Simulation summary

SevenNet-0 (machine-learned potential) run on Mg2OsH6 (space group Fm-3m), +2% biaxial strain in (111), no Poisson relaxation (remark: without LO-TO splitting) finished: ω_max(Γ) = 2289 cm⁻¹